HfCl4 adsorbed on a full inhibitor layer of aniline (bound by aniline + OH* → C6H6N* + H2O; 4.6 per nm²), less one molecule per cell, on hydroxylated (-111) surface of monoclinic HfO2 with terminal and bridging OH coverages of 2.3 and 2.3 nm⁻², respectively (A = 1.31 nm² per cell) was studied in rev-vdW-DF2//r2SCAN+rVV10 (remark: not checked against measurements), where its E_ads of the molecule (negative = bound) equals -0.54 eV.